DFT-r2SCAN gives Nb2Mn4Al3C3 (niobium manganese aluminum carbide) [No. 15] an average Nb Bader charge of 1.31 e, an average Mn Bader charge of 0.15 e, an average Al Bader charge of 0.45 e and an average C Bader charge of -1.53 e.

DFT-r2SCAN gives LaP5 (lanthanum phosphide) [No. 11] an average La Bader charge of 1.79 e and an average P Bader charge of -0.36 e.

DFT-r2SCAN predicts that intermetallic Au13In2 [No. 2] has an average Au Bader charge of -0.15 e and an average In Bader charge of 0.94 e.

DFT-r2SCAN predicts that PbAl2SiO6 [C2/c] has an average Pb Bader charge of 1.47 e, an average Al Bader charge of 2.57 e, an average Si Bader charge of 3.33 e and an average O Bader charge of -1.66 e.

DFT-r2SCAN gives intermetallic Ti6FeGa2 [No. 189] an average Ti Bader charge of 0.96 e, an average Fe Bader charge of -2.30 e and an average Ga Bader charge of -1.73 e.

DFT-r2SCAN gives intermetallic Cu12AuGa3 [No. 123] an average Cu Bader charge of -0.01 e, an average Au Bader charge of -0.60 e and an average Ga Bader charge of 0.25 e.

DFT-r2SCAN gives intermetallic Y2ZnGa [No. 225] an average Y Bader charge of 1.46 e, an average Zn Bader charge of -1.21 e and an average Ga Bader charge of -1.70 e.

DFT-r2SCAN predicts that MgTi3Pt4 [Pmma] has an average Mg Bader charge of 1.61 e, an average Ti Bader charge of 1.47 e and an average Pt Bader charge of -1.50 e.

DFT-r2SCAN predicts that SrNiS2 (strontium nickel sulfide) [No. 129] has an average Sr Bader charge of 1.56 e, an average Ni Bader charge of 0.58 e and an average S Bader charge of -1.07 e.

r2SCAN+U predicts that CaVO3 [C2/c] has an average Ca Bader charge of 1.61 e, an average V Bader charge of 2.21 e and an average O Bader charge of -1.28 e.

DFT-r2SCAN predicts that intermetallic Zr5CuAl2 [No. 55] has an average Zr Bader charge of 0.74 e, an average Cu Bader charge of -1.20 e and an average Al Bader charge of -1.24 e.

DFT-r2SCAN predicts that intermetallic MgPd2Sn2 [No. 59] has an average Mg Bader charge of 1.60 e, an average Pd Bader charge of -1.07 e and an average Sn Bader charge of 0.26 e.

r2SCAN+U+rVV10 predicts that KPb2MnBr8 (potassium lead manganese bromide) [No. 10] has an average K Bader charge of 0.84 e, an average Pb Bader charge of 1.24 e, an average Mn Bader charge of 1.40 e and an average Br Bader charge of -0.59 e.

DFT-r2SCAN gives CaAgC2O6 [No. 15] an average Ag Bader charge of 1.07 e, an average Ca Bader charge of 1.67 e, an average C Bader charge of 2.38 e and an average O Bader charge of -1.25 e.

DFT-r2SCAN gives KMgCl3 [Pm-3m] an average K Bader charge of 0.90 e, an average Mg Bader charge of 1.75 e and an average Cl Bader charge of -0.88 e.

r2SCAN+rVV10 gives LaK2SbTe4 [No. 10] an average K Bader charge of 0.79 e, an average La Bader charge of 1.74 e, an average Sb Bader charge of 0.76 e and an average Te Bader charge of -1.02 e.

DFT-r2SCAN gives intermetallic SrCu4Al6 [No. 187] an average Sr Bader charge of 1.28 e, an average Cu Bader charge of -2.05 e and an average Al Bader charge of 1.15 e.

r2SCAN+rVV10 predicts that Li2Ca3Cl8 (lithium calcium chloride) [No. 64] has an average Li Bader charge of 0.91 e, an average Ca Bader charge of 1.60 e and an average Cl Bader charge of -0.83 e.

DFT-r2SCAN gives NiIr2Te4 (nickel iridium telluride) [No. 227] an average Ni Bader charge of 0.01 e, an average Ir Bader charge of -0.39 e and an average Te Bader charge of 0.19 e.

DFT-r2SCAN gives Cu4La2Ge3Si [No. 115] an average La Bader charge of 1.53 e, an average Cu Bader charge of -0.29 e, an average Ge Bader charge of -0.54 e and an average Si Bader charge of -0.29 e.

DFT-r2SCAN predicts that Sc2NiZn [P4/mmm] has an average Sc Bader charge of 1.47 e, an average Ni Bader charge of -1.61 e and an average Zn Bader charge of -1.33 e.

r2SCAN+rVV10 gives La2NTe [P4/nmm] an average La Bader charge of 1.61 e, an average N Bader charge of -1.75 e and an average Te Bader charge of -1.47 e.

DFT-r2SCAN gives weberite-type NbNd3O7 [No. 63] an average Nd Bader charge of 2.22 e, an average Nb Bader charge of 2.87 e and an average O Bader charge of -1.36 e.

DFT-r2SCAN predicts that intermetallic Y2Ni2Ga [No. 15] has an average Y Bader charge of 1.53 e, an average Ni Bader charge of -1.13 e and an average Ga Bader charge of -0.80 e.

DFT-r2SCAN predicts that RhIr2Si2 (rhodium iridium silicide) [No. 164] has an average Rh Bader charge of -0.49 e, an average Ir Bader charge of -1.29 e and an average Si Bader charge of 1.53 e.

r2SCAN+U+rVV10 predicts that cubic double perovskite CrAgCs2Br6 has an average Cs Bader charge of 0.85 e, an average Ag Bader charge of 0.60 e, an average Cr Bader charge of 1.48 e and an average Br Bader charge of -0.63 e.

r2SCAN+U gives Sr2TiNbO6 (strontium titanium niobium oxide) [No. 123] an average Sr Bader charge of 1.63 e, an average Ti Bader charge of 2.26 e, an average Nb Bader charge of 2.64 e and an average O Bader charge of -1.36 e.

DFT-r2SCAN gives intermetallic Hf2AuAl [No. 123] an average Hf Bader charge of 0.99 e, an average Au Bader charge of -1.32 e and an average Al Bader charge of -0.66 e.

DFT-r2SCAN predicts that ScCa2SbO6 [No. 12] has an average Ca Bader charge of 1.61 e, an average Sc Bader charge of 2.11 e, an average Sb Bader charge of 3.08 e and an average O Bader charge of -1.40 e.

r2SCAN+rVV10 predicts that BiAuTe2 (bismuth gold telluride) [No. 166] has an average Bi Bader charge of 0.86 e, an average Au Bader charge of -0.14 e and an average Te Bader charge of -0.36 e.

DFT-r2SCAN predicts that intermetallic RhPd7Cu4 [No. 2] has an average Rh Bader charge of 0.03 e, an average Pd Bader charge of -0.15 e and an average Cu Bader charge of 0.26 e.

DFT-r2SCAN predicts that intermetallic HfNb4Mn5 [No. 123] has an average Hf Bader charge of 1.16 e, an average Nb Bader charge of 0.72 e and an average Mn Bader charge of -0.81 e.